Calculated properties

Compound  Space group  Case  Theory  Remark  Result
freestanding polar orthorhombic (Pmn2_1) HfO2 (010) slab with 6 cation layers  -  indexed on a 3.4 × 5.1 × 3.8 Å cell, with 2 H2O taken up on each face per 26 Å² cell  r2SCAN+rVV10  not checked against measurements; sensitive to the arrangement of H  absolute difference in E_vac between the top and bottom surfaces 0.01 eV; ionization energy shift with respect to the bare film (referenced to the bulk band edge, average of both faces) -1.99 eV
SiH2Cl2* → SiH2Cl* + Cl* on Co/Si-terminated CoSi(100) with 2.6 acac per nm²  -  1.56 nm² cell, acac: acetylacetonate  harmonic transition-state theory on rev-vdW-DF2  this method missed its lab check on clean surfaces' barriers; the barrier may be too low, as DFT didn't follow the whole path  log10 of the reverse rate constant in s⁻¹ at 300 °C, per site at unit coverages 0.9; common logarithm of the reaction probability per surface collision from the gas phase at 300 °C, layer blocking not included -8.4
reaction SiH3CH3* → CH3* + SiH3* on Si-terminated CoSi2(111) precovered with 5.4 CH3 per nm²  -  1.12 nm² cell  optB88-vdW//rev-vdW-DF2  the same calculation in rev-vdW-DF2 missed its lab check on clean surfaces' barriers; the surface itself rearranges; the layer rearranges into a lower form than its reference  reverse barrier height, Eb,rev, from products at infinite separation on the surface 2.62 eV
wurtzite GaN  -  (Va_{N}–Ca_{Ga}) defect complex, charge 0  r2SCAN  the vacancy's electrons may be shared out unevenly  mean Bader charge on 2 N atoms at 3.7 Å from the defect centre -1.60 e
A-type La2O3  -  (Va_{O}–N_{O}) defect complex, charge 0, spin 1/2, on the O site with 6 La at a mean 2.73 Å and the O site with 4 La at a mean 2.39 Å, about Cs symmetry, nucleus: O with 4 La at 2.30 to 2.45 Å, 2.3 Å from the atom with the most spin  r2SCAN on HSE06 geometries  in a test radical the isotropic part was over 25% off the all-electron value  isotropic hyperfine parameter a for ¹⁷O -5.11 MHz; ¹⁷O anisotropic hfi parameter (A∥ − a)/2 -0.76 MHz
aqueous cleavage of the Si-Si bond of Si(NH2)3-SiH3 (a cluster model of silicon-rich nitride) by F⁻  -  3 further explicit waters, etchant at 1 mol/L, associative path  LC-ωPBE-D3(BJ)/SMD//B3LYP-D4  this method missed its lab check  ΔG‡(25 °C, largest rise from reactants or any earlier minimum) 76.7 kJ/mol; log10 of the pseudo-first-order Eyring rate constant per bond in s⁻¹ at 25 °C and 1 mol/L etchant -0.6
rutile TiO2  -  point defect Pt_{Ti}, net spin 2 μB at charge +2 and 1 μB at charge +1  HISS  the spin is unsure; depends on the cell's size; the host itself traps this carrier about as well; this method missed its lab check  trap level Et − Ev (+1/+2) 0.94 eV; trap depth Ec − Et (+1/+2) 3.22 eV
orthorhombic Si2CN4  Aea2, no. 41  point defect Fe_{i}  r2SCAN  -  Bader charge of the Fe atom in charge state +2 1.34 e; Bader charge of the Fe atom in charge state +1 1.12 e; Bader charge of the Fe atom in charge state 0 0.90 e; Bader charge of the Fe atom in charge state -1 1.12 e; Bader charge of the Fe atom in charge state -2 0.97 e; Bader charge of the Fe atom in charge state -3 0.83 e
clean MgO(100) surface with an adsorbed Sb_5 cluster  -  lowest flat-lying form  r2SCAN+rVV10  the flat form isn't level  min. d(Sb–Sb), intracluster 2.70 Å; d_min(O_surf) 2.25 Å; total Bader charge of the cluster -0.24 e; sum of the Hirshfeld spin moments of the cluster atoms 0.7 μB; cluster–substrate binding energy excluding the relaxation of the detached cluster (positive = bound) 1.58 eV
monoclinic HfO2(010) between Mo(110) electrodes with 5.6 more O per nm²  -  Mo atom (bonded to 1 O at 2.15 Å and 10 Mo at 2.56 to 3.19 Å; 2.2 Å from the defect's centre; in the electrode's outer plane) at an O vacancy (1.7 Å into the monoclinic HfO2(010) from the electrode's outer plane) in a stack  LAK ΔSCF on r2SCAN geometries  atoms' shifts narrowly missed their lab check; one small model of the interface  Mo 3d chemical shift relative to the same atom in the absence of the defect -0.30 eV
RhCl(CO)2 on Al/Rh-terminated RhAl(110) in the presence of preadsorbed CH3 (5.9 × 10¹⁴ cm⁻²)  -  1.01 nm² cell  rev-vdW-DF2  it may split as it lands  smallest bond length between Rh of the adsorbate and Al of the surface 2.50 Å; shortest bond from adsorbate Rh to surface Rh 2.75 Å; smallest bond length between C of the adsorbate and Rh of the surface 2.04 Å; smallest bond length between Cl of the adsorbate and Al of the surface 2.38 Å; length of the longest Rh-C bond within the adsorbed species 1.95 Å; length of the longest C-O bond within the adsorbed species 1.19 Å
initially bare Mo(211), after adsorbing 4.1 Br per nm²  -  removal of one surface atom as Mo(g), 0.97 nm² cell  rev-vdW-DF2//r2SCAN+rVV10  not checked against measurements; an upper bound; r2SCAN+rVV10's magnetism here may be an artefact  energy of removal at the most favourable site found, using surface ligands where any are needed 7.82 eV